DFT results

With WC, we obtain for TiPtAuCu (I-4m2, No. 119) a density of states within about 0.2 eV of the Fermi level of 0.864 states/eV per atom and a mean Fermi velocity of 1.575 10⁵ m/s.

With M08-HX, we obtain for Cd4SSeTe2 (P3m1, No. 156) a theoretical smallest direct gap of 3.175 eV.